{"formula": "WGe2", "sg": "P6222", "case": "(10-12) surface", "xc": "r²SCAN", "work function [eV]": 4.67}
{"formula": "(010)-oriented orthorhombic ScZr₂N₂ surface", "sg": "Immm", "xc": "r²SCAN", "work function [eV]": 3.06}
{"formula": "Au3Sb", "sg": "Pmmn", "case": "(001) surface", "xc": "r²SCAN", "work function [eV]": 4.74}
{"formula": "(112̄0)-oriented hexagonal Gd₂Sn surface", "sg": "P6₃/mmc", "xc": "r²SCAN", "work function [eV]": 3.55}
{"formula": "(111)-oriented tetragonal Zr₄SiAs surface", "sg": "P4/mcc", "xc": "r²SCAN", "work function [eV]": 3.69}
{"formula": "(311̄)-oriented monoclinic ordered Hf₀.₅Ti₀.₅N surface", "sg": "C2/m", "xc": "r²SCAN", "work function [eV]": 2.33}
{"formula": "(012)-oriented orthorhombic Ir₂Si surface", "sg": "Pnma", "xc": "LDA", "work function [eV]": 5.32}
{"formula": "(111)-oriented tetragonal Zr₂Ru₅SiB₂ surface", "sg": "P4/mbm", "xc": "r²SCAN", "work function [eV]": 3.98}